Calculations on Pb2HfTiO6 (lead hafnium titanium oxide) (space group P4/mmm, no. 123) (under 5 GPa pressure) with DFT (PBEsol) yield an average volume per atom of 12.7 A^3/atom.

With PBE+U, we obtain for NaFeHfO4 (space group Pmc21) a total magnetic moment per atom of 0.00 Bohr magnetons per atom.

Calculations on a sheet of KI (on the lattice of TlI) with DFT (LDA) yield a lowest zone-center optical phonon frequency (negative if imaginary) of 24.95 1/cm.

With DFT (r2SCAN), we obtain for Ti4Pt3NiGe4 (space group R3m) a CBM effective mass of 2.24 m₀.